HSE06 predicts that Sr2Pd6Sn (C2/m) has an enthalpy of formation of -0.7 eV atom⁻¹.